Relaxed structures from a DFT study of NMe3 adsorbed on Si(111), with one H on each top Si atom

They can include metastable forms and reference structures, such as a clean host or a free molecule. Learned potentials proposed many of the starting structures, and made any amorphous part.

A slab (C3H27NSi54), relaxed in r2SCAN+rVV10 with the first 27 atoms held:
85
Lattice="11.531 0 0 -5.7655 9.9862 0 0 0 31" pbc="T T F"
H 1.922 1.11 5
H 5.766 1.11 5
H 9.609 1.11 5
H 0 4.438 5
H 3.844 4.438 5
H 7.687 4.438 5
H -1.922 7.767 5
H 1.922 7.767 5
H 5.766 7.767 5
Si 1.922 1.11 6.496
Si 5.766 1.11 6.496
Si 9.609 1.11 6.496
Si 0 4.438 6.496
Si 3.844 4.438 6.496
Si 7.687 4.438 6.496
Si -1.922 7.767 6.496
Si 1.922 7.767 6.496
Si 5.766 7.767 6.496
Si 0 0 7.28
Si 3.844 0 7.28
Si 7.687 0 7.28
Si -1.922 3.329 7.28
Si 1.922 3.329 7.28
Si 5.766 3.329 7.28
Si -3.844 6.657 7.28
Si 0 6.657 7.28
Si 3.844 6.657 7.28
Si 3.844 0 9.623
Si 7.69 0 9.629
Si 11.53 0 9.629
Si -1.921 3.329 9.629
Si 1.922 3.331 9.63
Si 5.767 3.33 9.63
Si 0.002 6.656 9.629
Si 3.844 6.657 9.632
Si 7.687 6.656 9.629
Si 0.001 2.219 10.416
Si 3.845 2.217 10.407
Si 7.689 2.219 10.417
Si -1.921 5.548 10.417
Si 1.924 5.548 10.424
Si 5.766 5.548 10.424
Si -3.841 8.877 10.407
Si 0 8.877 10.407
Si 3.845 8.876 10.423
Si 0.002 2.219 12.769
Si 3.845 2.219 12.754
Si 7.689 2.219 12.769
Si -1.92 5.548 12.769
Si 1.925 5.549 12.779
Si 5.766 5.548 12.779
Si -3.841 8.877 12.753
Si 0.001 8.877 12.754
Si 3.845 8.875 12.778
Si 1.927 1.107 13.521
Si 5.764 1.108 13.521
Si 9.611 1.11 13.533
Si 0.001 4.438 13.533
Si 3.846 4.431 13.53
Si 7.69 4.438 13.533
Si -1.92 7.77 13.521
Si 1.917 7.771 13.529
Si 5.774 7.771 13.529
H 1.932 1.104 15.018
H 5.76 1.105 15.018
H 9.611 1.115 15.029
H -0.002 4.435 15.03
H 3.846 4.38 15.021
H 7.695 4.435 15.03
H -1.92 7.776 15.018
H 1.874 7.797 15.019
H 5.821 7.797 15.018
N 3.86 6.678 16.84
H 2.657 4.969 16.933
H 5.052 4.962 16.927
H 1.777 6.505 16.932
H 5.942 6.493 16.92
H 2.981 8.575 16.913
H 4.751 8.569 16.913
C 2.667 5.995 17.306
C 5.051 5.988 17.299
C 3.865 8.058 17.292
H 2.608 5.963 18.409
H 5.117 5.955 18.402
H 3.866 8.137 18.394

A slab (C3H27NSi54), relaxed in r2SCAN+rVV10 with the first 27 atoms held:
85
Lattice="11.531 0 0 -5.7655 9.9862 0 0 0 31" pbc="T T F"
H 1.922 1.11 5
H 5.766 1.11 5
H 9.609 1.11 5
H 0 4.438 5
H 3.844 4.438 5
H 7.687 4.438 5
H -1.922 7.767 5
H 1.922 7.767 5
H 5.766 7.767 5
Si 1.922 1.11 6.496
Si 5.766 1.11 6.496
Si 9.609 1.11 6.496
Si 0 4.438 6.496
Si 3.844 4.438 6.496
Si 7.687 4.438 6.496
Si -1.922 7.767 6.496
Si 1.922 7.767 6.496
Si 5.766 7.767 6.496
Si 0 0 7.28
Si 3.844 0 7.28
Si 7.687 0 7.28
Si -1.922 3.329 7.28
Si 1.922 3.329 7.28
Si 5.766 3.329 7.28
Si -3.844 6.657 7.28
Si 0 6.657 7.28
Si 3.844 6.657 7.28
Si 0.001 -0.001 9.629
Si -1.921 3.328 9.629
Si 1.923 3.328 9.629
Si 5.766 3.332 9.631
Si 0.001 6.658 9.627
Si 3.848 6.655 9.631
Si 7.684 6.655 9.631
Si -1.92 9.985 9.628
Si 1.922 9.985 9.627
Si 0.001 2.218 10.416
Si 3.846 2.217 10.412
Si 7.688 2.217 10.411
Si -1.92 5.548 10.411
Si 1.923 5.548 10.412
Si 5.767 5.547 10.438
Si -3.841 8.875 10.412
Si 0.001 8.876 10.418
Si 3.844 8.875 10.412
Si 0.002 2.218 12.768
Si 3.845 2.218 12.762
Si 7.69 2.217 12.76
Si -1.919 5.546 12.76
Si 1.924 5.546 12.762
Si 5.768 5.546 12.8
Si -3.842 8.876 12.762
Si 0.002 8.875 12.771
Si 3.846 8.875 12.762
Si 1.926 1.107 13.525
Si 5.768 1.111 13.527
Si 9.61 1.107 13.525
Si 0.003 4.439 13.525
Si 3.839 4.432 13.532
Si 7.699 4.431 13.528
Si -1.922 7.764 13.527
Si 1.927 7.764 13.528
Si 5.768 7.774 13.532
H 1.929 1.106 15.022
H 5.769 1.116 15.024
H 9.607 1.106 15.022
H 0.002 4.442 15.022
H 3.798 4.408 15.023
H 7.744 4.405 15.018
H -1.926 7.76 15.024
H 1.932 7.761 15.024
H 5.768 7.821 15.023
H 6.696 3.623 16.938
N 5.807 5.516 16.874
H 7.89 5.698 16.936
H 4.926 3.62 16.953
H 3.726 5.692 16.982
H 4.609 7.227 16.98
H 7.003 7.23 16.95
C 5.814 4.136 17.325
C 7.004 6.204 17.323
C 4.619 6.2 17.35
H 5.824 4.055 18.427
H 7.079 6.237 18.425
H 4.568 6.231 18.454
